First-principles data

We ran r2SCAN meta-GGA on Ta2C (P-31m) (remark: without LO-TO splitting) and found that its highest Γ-point phonon frequency is 682 cm-1.
We ran DFT (PBEsol) on Ag2AlF5 (Immm) (remark: without LO-TO splitting) and found that its highest Γ-point phonon frequency is 578 cm-1.